Simulation summary

According to vdW-DF2, CsRb3Ca4As2Sb2 (I4mm) has an energy of formation of -0.93 eV per atom. At the HSE06 hybrid DFT level, PdTiGe (P-6m2, No. 187) (remark: doubtful: it includes the strain energy of another functional's geometry) shows an energy of formation of -0.75 eV per atom.